First-principles data

Within r2SCAN+rVV10, BaRhSb2 (Cmcm) is found to have an EFG tensor eigenvalue V_zz for Ba of 1.70 ×10²¹ V/m², an asymmetry parameter of the electric field gradient at Ba of 0.83, a modulus of the barium nuclear quadrupole coupling e²Qq/h of 9.72 MHz, a highest Ba NQR frequency of 5.39 MHz, an EFG tensor eigenvalue V_zz for Rh of -3.94 ×10²¹ V/m² and an asymmetry parameter of the electric field gradient at Rh of 0.51.